Computed values

- IrO₂(110) (space group P4₂/mnm), 6.4 Å thick film: DFT-PBE mean distance to the closest neighbouring atom 1.971 angstrom, film thickness (nucleus to nucleus) 5.718 angstrom, separation of the closest pair of atoms 1.947 angstrom
- Pd₃SrO₄ (space group Pm3̄n), P_O, 1/16 substitution: DFT-r2SCAN substitutional energy 3.0 eV